a-InGaZnO4 at a low density of 5.24 g/cm³, O atom (of a hydroxyl; neighbours Zn at 2.20 Å (which has 4 O), In at 2.21 Å (5 O), In at 2.26 Å (5 O); H at 0.975 Å; 0.97 Å from the defect) at interstitial H (charge +1; as a hydroxyl; nearest metals Zn at 2.6 Å, In at 2.6 Å, In at 2.7 Å, Zn at 2.9 Å and Zn at 3.1 Å); r²SCAN (remark: not checked against measurements; a learned potential made the glass; without the cell's charged background, about 0.2 eV higher per unit of positive charge; with the core hole its sign may differ); initial-state O 1s binding-energy shift (relative to its element's mean in the defect-free film) 1.42 eV; initial-state O 1s binding-energy shift (relative to the same atom without the defect) 1.88 eV
amorphous InZnO_x (In/Zn = 1/1), O atom (bonded to 1 In and 3 Zn; 3.87 Å from the defect) at interstitial H (charge -1; as H on metal; nearest metals In at 1.8 Å, Zn at 1.9 Å, In at 2.5 Å, In at 2.8 Å and Zn at 2.8 Å); r²SCAN (remark: not checked against measurements; a learned potential made the glass; usually not the lowest form at this charge; without the cell's charged background, about 0.2 eV higher per unit of positive charge; with the core hole its sign may differ); initial-state O 1s binding-energy shift (relative to its element's mean in the defect-free film) -0.18 eV; initial-state O 1s binding-energy shift (relative to the same atom without the defect) 0.03 eV